OH-terminated α-cristobalite SiO2(101) with 4.9 OH nm⁻² as single silanols, reaction O-SiHCl2* + N2O → O-SiCl2(OH)* + N2 (oxidant's insertion; following O-H* + SiHCl3 → O-SiHCl2* + HCl; the grafted Si is bonded to one O of the surface), periodic cell with a 1.63 nm² cross section by r2SCAN+rVV10 -> change in slab dipole per cell along the outward normal from before to after the step, once any volatile product has left 0.28 e Å
an O vacancy near the interface of orthorhombic Hf0.5Zr0.5O2(100) on amorphous SiO2, 3.0 Å into the orthorhombic Hf0.5Zr0.5O2 from interface 1, total charge +2, reaction: H in the O vacancy + H on a nearby anion → the vacancy + H2 by r2SCAN + harmonic transition-state theory (remark: one path at one site in one model; only H's modes are counted; no tunnelling; not checked against measurements) -> reverse H/D kinetic isotope effect at 125 °C 2.6, reverse H/D kinetic isotope effect at 400 °C 2.1
reaction dmap* → CH3N(CH3)CH2C(CH3)O* + H* on Ni/Si-terminated NiSi(111) precovered with 10.4 O per nm², 1.16 nm² cell, dmap: 1-dimethylamino-2-propoxide by harmonic transition-state theory on RPBE//rev-vdW-DF2 (remark: the surface itself rearranges; the layer rearranges into a lower form than its reference; the layer has a lower arrangement that the search missed; counts from the reactant's rearranged layer; the search may have missed a lower arrangement of the layer; may include a further rebuilding of the surface) -> decadic logarithm of the forward rate coefficient in s⁻¹ at 200 °C -5.1, decadic logarithm of the forward rate coefficient in s⁻¹ at 300 °C -1.9, decadic logarithm of the forward rate coefficient in s⁻¹ at 400 °C 0.4
amorphous In-Zn oxide (In:Zn = 1:5), O atom (bonded to 1 In and 3 Zn at 1.92 to 2.28 Å), defect-free, quenched sample 3 by LAK on r2SCAN geometries (remark: such values missed their lab check; a learned potential made the glass) -> NQCC C_Q for ¹⁷O -2.05 MHz
Al(CH3CH(CH2)CH3)2(MeCp) adsorbed on Al-terminated D023-ZrAl3(110) by optB88-vdW//rev-vdW-DF2 (remark: the same calculation in rev-vdW-DF2 missed its lab check) -> surface binding energy of the adsorbate, Eb (negative if bound) -1.42 eV, formation energy, ΔE_form, using solid Al, CH4 gas and H2 gas as references 9.78 eV
MoO2I2* → MoO2I* + I* on Mo(110) already carrying 7.1 × 10¹⁴ CH3/cm², simulation cell of 1.12 nm² in the surface plane by optB88-vdW//rev-vdW-DF2 (remark: the same calculation in rev-vdW-DF2 missed its lab check on clean surfaces' barriers; the barrier may be too high, as the path starts above the reactants' lowest state; the saddle has no imaginary mode on a rigid slab; DFT didn't follow the whole path) -> reaction barrier measured from the adsorbed reactant 0.80 eV, transition-state energy relative to the gas-phase reactant -2.43 eV, ΔETS relative to the clean surface (gas-phase reference for both) 3.42 eV
gaseous MoI, name: molybdenum monoiodide by binary-encounter-Bethe (BEB) theory on G0W0 levels//ωB97X-D3(BJ) (remark: not checked against measurements) -> electron collisional ionisation rate coefficient in a Maxwellian plasma with kT_e = 2 eV 1.4e-15 m³/s, electron collisional ionisation rate coefficient in a Maxwellian plasma with kT_e = 3 eV 7.9e-15 m³/s, electron collisional ionisation rate coefficient in a Maxwellian plasma with kT_e = 5 eV 3.6e-14 m³/s, electron collisional ionisation rate coefficient in a Maxwellian plasma with kT_e = 10 eV 1.3e-13 m³/s
Ga3AlP4 (space group P-43m), Sr on Al's site, an ordered alloy, in the growth that favours it most, with chemical potentials relative to the elements of -2.39 eV for Sr and -1.25 eV for Al by r2SCAN with HSE06 band edges (remark: not converged with the cell's size; not checked against measurements) -> defect formation energy of the +1 charge state for EF at the valence band edge 3.54 eV, defect formation energy of the 0 charge state for EF at the valence band edge 3.65 eV, defect formation energy of the -1 charge state for EF at the valence band edge 4.39 eV, E_form (EF at midgap) 3.25 eV
aqueous cleavage of the In-O bond of In(OH)2(H2O)-OSn(OH)3 (a cluster model of an oxide of In, Ga, Zn or Sn, such as IGZO or ITO) by oxalic acid, with 3 extra explicit water molecules and 1 M etchant, route where the new group first attaches to the metal by PBE0-D3(BJ)/SMD//B3LYP-D4 (remark: this method missed its lab check; no saddle was found, so a constrained structure stands in for it; includes the metal's uptake of water; the metal may hold too few waters; forms with a further bridge, which can be much lower, were left out) -> ΔG(separated reactants → transition state 2) for forming the In–O bond at 25 °C -78.1 kJ/mol
3C-SiC (space group F-43m), W on Si's site, neutral, 2 unpaired electrons, 1e20 defects/cm³ by HSE06 (partly with r2SCAN force constants) + T-matrix and Boltzmann transport (remark: the same calculation in r2SCAN missed its lab check; leaves out scattering by the defect's spin or reorientation; from a small supercell, whose images affect the defect strongly) -> lattice thermal conductivity at 300 K with defect scattering from the mass difference only 181 W/(m K), κL (300 K, defect IFC perturbation only) 318 W/(m K)
cubic ordered Ga0.25Al0.75P (space group P-43m, no. 215), substitutional tungsten impurity at the gallium site, ordered alloy by DFT (r2SCAN) -> nearest-neighbour W–P distance, charge state +2 2.36 Å, off-center displacement of W (charge state +2) 0.01 Å, nearest-neighbour W–P distance, charge state +1 2.39 Å, off-center displacement of W (charge state +1) 0.01 Å, nearest-neighbour W–P distance, charge state -1 2.37 Å, off-center displacement of W (charge state -1) 0.00 Å
the gas-phase oxidative addition Rh(C2H4)Cp + HF → RhH(C2H4)CpF by PW6B95-D3(BJ)//ωB97X-D3(BJ) (remark: the same calculation in ωB97M-V missed its lab check on activation energies) -> enthalpic barrier at 298 K from infinitely separated reactants along the singlet reaction path 22.8 kJ/mol
amorphous ternary oxide containing indium and gallium in a mole ratio of 1 to 2, O atom (bonded to 1 In and 2 Ga; 3.02 Å from the defect) at interstitial H (charge +1; as a hydroxyl; nearest metals Ga at 2.4 Å, In at 2.6 Å, In at 2.7 Å, In at 3.0 Å and Ga at 3.1 Å) by HSE06 on r2SCAN geometries (remark: such values missed their lab check; a learned potential made the glass) -> NQCC C_Q for ¹⁷O 5.08 MHz
amorphous In-Ga-Zn oxide (In:Ga:Zn = 5:1:3), Zn atom (bonded to 4 O; 2.43 Å from the defect) at an O vacancy (charge +2; the missing O was bonded to 2 In and 2 Zn; nearest metals In at 2.1 Å, Zn at 2.4 Å, In at 2.6 Å, Zn at 2.8 Å and Zn at 2.8 Å) by LAK on r2SCAN geometries (remark: such values missed their lab check; a learned potential made the glass; includes a lasting rearrangement of the glass) -> nuclear quadrupole coupling constant C_Q of ⁶⁷Zn 29.9 MHz
amorphous ternary oxide containing indium and gallium in a mole ratio of 1 to 1, O atom (of a hydroxyl; neighbours Ga at 1.92 Å (which has 4 O), In at 2.17 Å (5 O); H at 0.974 Å; 0.97 Å from the defect) at interstitial H (charge -1; as a hydroxyl; nearest metals Ga at 2.4 Å, In at 2.7 Å, In at 2.8 Å, Ga at 3.0 Å and Ga at 3.1 Å) by HSE06 on r2SCAN geometries (remark: such values missed their lab check; a learned potential made the glass; it may ionize in a larger cell; metals trap two of the electrons, and in HSE06 such forms are almost never as stable as charge +1; the sign means little, as η is near 1) -> NQCC C_Q for ¹⁷O -6.87 MHz, asymmetry parameter η of the electric field gradient tensor 0.91
wet-etch step in which aqueous F⁻ together with NH4⁺ breaks the Ge-Si bond of Ge(SiH3)3-SiH3 (cluster model for SiGe), 3 extra waters included explicitly, relative to the preassociated etchant at 1 M, direct path without adduct, other than the lowest found by ωB97M-V/SMD//B3LYP-D4 (remark: this method missed its lab check; ωB97M-V's barriers for Ge and SiGe are far above those from measured etch rates) -> Gibbs free energy of activation ΔG‡ at 25 °C for the greatest climb from the reactants or any previously reached minimum 198.6 kJ/mol
amorphous Si2N2O with 1.7 NH2/nm², 3.4 OH/nm² and 3.4 NH/nm², band of the Si-O stretch of OH bonded to Si (the higher in wavenumber of 2 such; 3 modes per cell), lateral cell size 1.2 nm² by DFT (PBEsol) (remark: one small patch, and a learned potential made the glass) -> d_avg of the bonds involved in the stretching mode 1.633 Å
orthorhombic Si2CN4 (space group Aea2, no. 41), substitutional niobium impurity at the silicon site by r2SCAN with HSE06 band edges (remark: less sure for a partly filled d or f shell; the carriers may be the host's own; a charge may not be stable; the host's gap may be too narrow; this method missed its lab check) -> (1-/2-) double acceptor level above the valence band 4.94 eV, (1-/2-) double acceptor level below the conduction band 0.83 eV
reaction AlCl3* → AlCl2* + Cl* on Al-terminated θ-CuAl2(001) precovered with 2.2 hfac per nm², 1.83 nm² cell, hfac: hexafluoroacetylacetonate by harmonic transition-state theory on RPBE//rev-vdW-DF2 (remark: the surface itself rearranges; counts from the reactant's rearranged layer; the search may have missed a lower arrangement of the layer; may be too fast, as any rise to the separated fragments isn't counted) -> decadic logarithm of the reactive sticking coefficient at 300 °C in the absence of blocking by the layer -12.9
gaseous SnF3Br, name: bromotrifluorotin by G0W0@ωB97X-D3(BJ)//ωB97X-D3(BJ) (remark: not checked against measurements) -> electron binding energy of occupied level 2, numbered downward from the highest with degenerate levels taken together 14.1 eV, electron binding energy of occupied level 3, numbered downward from the highest with degenerate levels taken together 15.4 eV, electron binding energy of occupied level 4, numbered downward from the highest with degenerate levels taken together 16.2 eV, electron binding energy of occupied level 5, numbered downward from the highest with degenerate levels taken together 16.6 eV, electron binding energy of occupied level 6, numbered downward from the highest with degenerate levels taken together 19.0 eV, electron binding energy of occupied level 7, numbered downward from the highest with degenerate levels taken together 25.8 eV
β-Si3N4, substitutional cadmium impurity at the silicon site, charge state -1, total spin 1/2, point group approx. Cs by r2SCAN on HSE06 geometries -> total spin population on the Cd atoms 0.01 electrons, total spin population on the N atoms 0.99 electrons, total spin population on the Si atoms 0.01 electrons
O3* → O2* + O* on Ir(111) already carrying 7.8 × 10¹⁴ CO/cm², simulation cell of 1.03 nm² in the surface plane by harmonic transition-state theory on optB88-vdW//rev-vdW-DF2 (remark: the same calculation in rev-vdW-DF2 missed its lab check on clean surfaces' barriers; the layer rearranges into a higher form than its reference, and a lower one may exist; an adsorbed state may be short-lived; it may split as it lands; no saddle, as the path falls straight to the products) -> decadic logarithm of the forward rate coefficient in s⁻¹ at 200 °C 13.0, decadic logarithm of the forward rate coefficient in s⁻¹ at 300 °C 13.1, decadic logarithm of the forward rate coefficient in s⁻¹ at 400 °C 13.1
bare anatase TiO2(101), C atom (bonded to 3 F and C) of intact adsorbed CF3COOH, coverage 0.86 per nm² by r2SCAN on r2SCAN+rVV10 geometries -> ground-state QTAIM charge of C 1.92 e, final-state partial charge on C from Bader analysis, including the charge of the core hole 0.95 e, Bader electrons gained by the adsorbate upon core-hole creation (overestimates the charge transfer) 0.12
wurtzite Ga0.67Sc0.33N(0001) sandwiched between short-circuited Ti-terminated TiB2(0001) electrodes, 8 cation planes thick, ordered alloy with zigzag chains of the rarer cation, AlB2-type TiB2 strained to fit the film, single domain, planes counted from the interface that the polarization points away from by r2SCAN+rVV10 (remark: not checked against measurements; the electrode is strained by up to 5.3%; an interface reacted) -> Bader charge averaged over the cations in cation plane 1 1.13 e, Bader charge averaged over the cations in cation plane 2 1.66 e, Bader charge averaged over the cations in cation plane 3 1.70 e, Bader charge averaged over the cations in cation plane 4 1.70 e, Bader charge averaged over the cations in cation plane 5 1.70 e, Bader charge averaged over the cations in cation plane 6 1.69 e